| crystal | system | method | remark | ΔBE (Hf 4f, same atom, with defect minus without) [eV] |
|---|---|---|---|---|
| o-phase Hf0.5Zr0.5O2(100) on an amorphous SiO2 layer | Hf atom (bonded to 6 O at 2.00 to 2.19 Å; 2.4 Å from the defect's centre; 3.4 Å into the orthorhombic Hf0.5Zr0.5O2 from the interface) at an O vacancy (charge +2; 4.5 Å into the orthorhombic Hf0.5Zr0.5O2 from the interface) in a stack | r2SCAN ΔSCF on HSE06 geometries | atoms' shifts narrowly missed their lab check; one small model of the interface; the alloy is an ordered stand-in; the frozen core made Hf's shifts 21% too large in test molecules | 0.00 |